At the DFT-r2SCAN level, Ca₂Ni₃Ga₅ (Ibam) shows a ΔH_f of -0.5 eV/atom. According to DFT-r2SCAN, Mg2Ga4Ge (I4/mmm) has a modulus of rigidity (G) of 20.0 GPa, a tensile modulus of 54.2 GPa, a negative ratio of transverse to axial strain of 0.35, a density of 5.04 g/cm³, a K of 61.6 GPa and an elastic anisotropy (universal index) of 11. According to r2SCAN + SOC, Ga₃HfBr₇ (Cm) has a magnitude of the valence-band spin splitting of 19 meV and a conduction-band spin splitting Δ_c of 80 meV. According to r2SCAN+rVV10, Sr₄La₂Sb₃O₂ (I4/mmm) has a ΔH_f of -2.0 eV/atom. At the DFT-r2SCAN level, Ba2GeO4 (Pna21) shows a shortest Ge–O bond length of 1.75 Å and a shortest Ba–O bond length of 2.55 Å. At the r2SCAN+rVV10 shifted to the HSE06 gap level, C₁₃H₁₃ClCuN₂O₃ (P1̄) shows an index of refraction at 59° to the b-axis for a wavelength of 589 nm of 1.55, a refractive index at 589 nm in a direction 17° from the a axis of 1.89 and a 589 nm refractive index for polarization 43° off the c-axis of 2.05. According to r2SCAN+rVV10, Sr₂IrN (P4/mmm) has an unscreened free-carrier plasma energy ħω_p of 4.22 eV, a lowest principal unscreened plasma frequency of 1.89 eV, a position of the lowest plasmon resonance of 9.13 eV, an interband threshold energy E_ib of 0.34 eV, a solar energy absorption of an opaque layer of 51 % and a fraction of daylight transmitted by a 10-nm-thick film of 46 %. According to DFT-r2SCAN, Sc₈RuBi₂ (Immm) has a bulk resistivity times mean free path along the axis where the product is largest of 50.1 ×10⁻¹⁶ Ω m². According to r2SCAN+rVV10, La₄Bi₃As (Cmmm) has a La 5d partial density of states at the Fermi level per eV per La atom of 0.071, a La 4f partial density of states at the Fermi level per eV per La atom of 0.019, a Bi 6s partial density of states at the Fermi level per eV per Bi atom of 0.00, a Bi 6p partial density of states at the Fermi level per eV per Bi atom of 0.071, an As 4s partial density of states at the Fermi level per eV per As atom of 0.00 and an As 4p partial density of states at the Fermi level per eV per As atom of 0.041. At the DFT-r2SCAN level, IrZn2 (P4/mmm) shows a CIE L* of 80, a colour parameter a* of 1, a b* value of 17 and a chroma in the CIE L*a*b* colour space of 17. At the DFT-r2SCAN level, spinel NiFe₂S₄ shows a Ni 3d partial density of states at the Fermi level per eV per Ni atom of 0.55, a Fe 3d partial density of states at the Fermi level per eV per Fe atom of 0.58 and a S 3p partial density of states at the Fermi level per eV per S atom of 0.21. According to DFT-r2SCAN, C15 Laves phase CeMg₂ has an atomic volume of 28 A^3/atom.